Al<sub>4</sub>SbAs<sub>3</sub> [No. 215] | r2SCAN meta-GGA | empirically predicted hardness H<sub>V</sub> 6.232 GPa | longitudinal sound velocity v<sub>l</sub> (polycrystalline) 5.689 km/s | polycrystalline transverse sound velocity 3.270 km/s | Θ<sub>D</sub> (elastic) 372.6 K
Ga<sub>3</sub>Al<sub>3</sub>As<sub>4</sub>P<sub>2</sub> [No. 1] | DFT (PBEsol) | empirically predicted hardness H<sub>V</sub> 6.594 GPa | longitudinal sound velocity v<sub>l</sub> (polycrystalline) 5.705 km/s | polycrystalline transverse sound velocity 3.256 km/s | Θ<sub>D</sub> (elastic) 385.1 K